Computed values

Task: estimate the r2SCAN result for Au-197 Mossbauer data on AuCa5Cu2 [I4/mcm, tetragonal].
Answer: quadrupole splitting (Au) -1.51 mm/s, field gradient Vzz (Au) -14.2 ×10²¹ V/m² and field gradient's asymmetry (Au) 0.00

Q: What does r2SCAN give for the 197Au Mössbauer spectrum of Ag2AuGe [C2/c]?
A: The quadrupole splitting (Au) is 1.67 mm/s, the field gradient Vzz (Au) is 15.7 ×10²¹ V/m² and the field gradient's asymmetry (Au) is 0.01.

Q: What does r2SCAN give for Ir-193 Mossbauer data on CuIrLaSi2 [I-4m2, tetragonal]?
A: The quadrupole splitting (Ir) is -2.67 mm/s, the field gradient Vzz (Ir) is -17.3 ×10²¹ V/m² and the field gradient's asymmetry (Ir) is 0.00.

Q: What does r2SCAN give for Au-197 Mossbauer data on AuBaIn2 [Cmcm, orthorhombic]?
A: The quadrupole splitting (Au) is 1.08 mm/s, the field gradient Vzz (Au) is 9.47 ×10²¹ V/m² and the field gradient's asymmetry (Au) is 0.67.